Calculated properties

Ge-Si bond breaking by HF(aq) in SiGe modeled as a Ge(SiH₃)₂F-SiH₃ cluster, associative attack at 1 molar etchant, with 3 more water molecules included explicitly / PBE0-D3(BJ)/SMD//B3LYP-D4 (remark: this method missed its lab check; in ωB97M-V/SMD it lies below a neighboring minimum, so is no barrier from that side) / Gibbs energy of the first transition state relative to the separated reactants (Ge-F forms and H transfer, 25 °C): 35.4 kJ/mol